DFT results

Calculations on Cu2SnSe2S in Cc with HSE yield an E_form of -0.4 eV atom⁻¹.
Calculations on Ta3Al in #223 with G₀W₀@r2SCAN yield a τe at 2 eV (G₀W₀) of 5.8 fs, a λ_IMFP of electrons at an energy of 2 eV (G0W0) of 3.6 nm, a λ_IMFP of electrons at an energy of 5 eV (G0W0) of 0.6 nm, a G0W0 hole lifetime at 2 eV of 3.7 fs and a G0W0 hole inelastic mean free path at 2 eV of 1.0 nm.
With r2SCAN+rVV10, we obtain for Cd4ZnSe5 in R3m a density of 5.56 g/cm^3, a formation energy ΔEcp relative to the most competing phases of 17 meV per atom and an atomisation energy per atom of 2.77 eV atom⁻¹.
Calculations on Ca2VO3 in #164 (temperature: 300, mass of: V, mass: 200.0) with Boltzmann equation in r2SCAN, with V's mass set to 200 (remark: without scattering by spins) yield an average lattice thermal conductivity at 300 K (BTE, r2SCAN) with the atomic mass of one element changed of 15.87 W/m-K, a maximum directional κL at 300 K from the r2SCAN phonon Boltzmann transport equation with one element's mass modified of 17.99 W/m-K, a r2SCAN BTE phonon thermal conductivity κph in the direction of poorest heat conduction at 300 K, with one element assigned a different mass of 11.63 W/m-K, a ratio of κph along the most conductive direction to that along the least conductive at 300 K with one element assigned a different mass (Boltzmann transport, r²SCAN meta-GGA) of 1.55, an isotopically pure average lattice thermal conductivity at 300 K (r2SCAN, BTE, one element's mass changed) of 16.33 W/m-K and a r2SCAN phonon thermal conductivity in the a direction at 300 K from Boltzmann transport theory with one element's mass artificially altered of 17.99 W/m-K.